Computed values

Compound	Space group	System	Method	Remark	Defect formation energy [eV]
TiB	Pnma	neutral O interstitial, 32-atom cell, Ti-rich	r²SCAN	-	-2.57
ordered Ge0.75Si0.25	#156	V_Ge^{×} center (site 3 of 6), 32-site supercell, μ_Si at the Si-rich limit	MACE-MPA-0 (machine-learned potential)	-	1.88
Al2PAs	P3m1	neutral As interstitial, 36-atom cell, from the pure elements	PBE+rVV10L	doubtful: it includes the strain energy of another functional's geometry	3.12
SrCaIr3O8	#160	Ca_Ir^{×} center, 26-atom simulation cell, with respect to the elemental phases	r²SCAN	-	-4.28
Cu3Au-type Ni3Pt	-	V_Ni^{×} center, 32-site supercell, μ_Pt at the Pt-rich limit	r²SCAN	doubtful: it includes the strain energy of another functional's geometry	1.31
In6P3As2Sb	P-4m2	neutral Sb-on-As antisite, 24-atom cell, from the pure elements	LDA	doubtful: it includes the strain energy of another functional's geometry	0.32
rutile germanium dioxide	#136	V_O^{×} center, 24-site supercell, μ_O at the O-rich limit	LDA	doubtful: it includes the strain energy of another functional's geometry	5.18
mercury (Hg)	#191	O_i^{×} center, 27-atom simulation cell, with respect to the elemental phases	LDA	doubtful: it includes the strain energy of another functional's geometry	-0.34